[HSE06 on r2SCAN geometries] amorphous In-Ga-Zn-O (In:Ga:Zn = 4:1:1), Ga atom (neighbours O at 1.83, 1.84 and 1.91 Å; H at 1.57 Å; nearest metal Ga at 2.98 Å; 1.57 Å from the defect) at an O vacancy holding one H (charge -1; as H on metal; the missing O was bonded to 2 In and 1 Ga; nearest metals In at 1.7 Å, In at 1.8 Å, In at 2.1 Å, In at 3.0 Å and In at 3.6 Å) (remark: such values missed their lab check; a learned potential made the glass; it may ionize in a larger cell; metals trap two of the electrons, and in HSE06 such forms are almost never as stable as charge +1): ⁷¹Ga quadrupolar coupling constant C_Q = 19.2 MHz, EFG asymmetry parameter η = 0.79
[DFT (r2SCAN)] glassy Ga2O3, O atom (bonded to 3 Ga; 3.50 Å from the defect) at interstitial H (charge -1; as a hydroxyl; nearest metals Ga at 2.4 Å, Ga at 2.6 Å, Ga at 2.7 Å, Ga at 2.8 Å and Ga at 2.9 Å) (remark: such values missed their lab check; a learned potential made the glass; metals trap two of the electrons, and in HSE06 such forms are almost never as stable as charge +1; includes a lasting rearrangement of the glass): ¹⁷O C_Q = 5.53 MHz, EFG asymmetry parameter η = 0.32
[ωB97M-V/C-PCM//B3LYP-D4] neutral Ge–Si bond hydrolysis in Ge(SiH3)2F–SiH3 (SiGe cluster model) in water, associative pathway in pure water, 3 extra explicit H2O (remark: this method missed its lab check; a structure keeps a stray imaginary mode): Gibbs energy of the addition intermediate at 25 °C measured from the isolated reactants = 22.0 kJ mol⁻¹
[ωB97X-D3(BJ)] gaseous In(NMe2), name: (dimethylamido)indium: zero-point energy EZP = 2.200 eV
[PBEsol on rescaled r2SCAN geometries] RhSi (P213, no. 198), unsupported nanowire of diameter 0.46 nm with its axis along [100], made, periodic Rh3Si3 cell of 6 atoms, current parallel to the wire, at 300 K (remark: not checked against measurements; partly reconstructed from the ideal cut): ballistic conductance Gb = 3.00 G₀, ballistic conductance per unit cross-sectional area = 1.42 ×10¹⁵ S/m², ballistic conductance per unit area relative to bulk = 14.4, relative conductivity σ/σ_bulk (constant-τ approximation, same τ for both) = 28.1
[rev-vdW-DF2] sublimation 1/4 Zn4(C2H7N2)4(Et)4(s) → ZnC4H12N2(g) (C2H7N2 has SMILES CN(C)[NH-]), molecular solid, P21/c, 4 f.u. per primitive cell (remark: this method missed its lab check on differences between like compounds; this functional's sublimation energies depend on the pseudopotentials): E_sub (no ZPE or thermal corrections) = 154.8 kJ mol⁻¹, latent heat of sublimation at 298 K, estimated by subtracting 2RT from the static energy = 149.9 kJ mol⁻¹
[transition-state theory on rev-vdW-DF2//r2SCAN+rVV10] pristine Mo(110), reaction Hf(NMe2)4 → Hf(NMe2)3* + NMe2* (Hf(NMe2)4 = tetrakis(dimethylamido)hafnium) at a full inhibitor layer of butylphosphonic acid (bound by BuPO3H2 → PC4H10O3* + ½ H2; 5.9 per nm²), A = 1.54 nm², P = 10 Pa (remark: not checked against measurements; a structure isn't fully relaxed; a surface atom is drawn up, over an unknown barrier; an inhibitor lifts off the surface, over an unknown barrier; from a constrained structure, not a true saddle; includes a rearrangement of the surface; its electronic state is in doubt; the inhibitors move aside, over an unknown barrier; the top may be a constrained point on the way into the layer; with estimated vibrations): log10[k(250 °C)/s⁻¹] for the adsorbed precursor state reacting = -50.9
[PW6B95-D3(BJ)//ωB97X-D3(BJ)] formation of BCl2SiCl3 from BCl3 and SiCl2 via gas-phase insertion (remark: the same calculation in ωB97M-V missed its lab check on activation energies): H(TS) − H(separated reactants) at 298 K on the singlet (S = 0) surface = -0.1 kJ mol⁻¹
[r2SCAN with semicore states] amorphous In-Ga-Zn oxide (In:Ga:Zn = 3:1:1), O atom (bonded to 2 In and 1 Ga at 1.84 to 2.23 Å), defect-free, quenched sample 3 (remark: such values missed their lab check; a learned potential made the glass): ¹⁷O C_Q = 5.98 MHz
[r2SCAN+rVV10] monoclinic (P21/c) ZrO2 with In on 12.5% of the cation sites and Nb on 12.5% of the cation sites, stress-free, one quasi-random Zr24In4Nb4O64 cell: mass density = 6.036 g/cm^3, effective polar vibrational mode frequency = 337 cm⁻¹
[r2SCAN ΔSCF on r2SCAN+rVV10 geometries] amorphous SiO2 with 4.1 OH per nm², Cl atom (in Cl3Hf; bonded to Hf; one of 3 alike) of the adsorbed product of the step O-H* + HfCl4 → O-HfCl3* + HCl, coverage 0.69 per nm² (remark: not checked against measurements; one small patch, and a learned potential made the glass; the surface is metastable, as it has a lower form; the product may have lower forms): Cl 2p3/2 binding energy minus that of Cl bonded to Hf in gaseous HfCl4 = -1.22 eV, ΔBE_initial(Cl 2p3/2) vs. Cl bonded to Hf in HfCl4(g) = -0.68 eV, screening contribution to the Cl 2p3/2 binding energy shift with respect to Cl bound to Hf in gaseous HfCl4 = -0.54 eV
[r2SCAN with HSE06 band edges] sinoite (Si2ON2), interstitial B (B_i) (remark: a lower state may be missing; an unsure finite-size correction; the host's gap may be too narrow): (3+/2+) triple donor level above the valence band = 1.28 eV, (3+/2+) triple donor level below the conduction band = 5.34 eV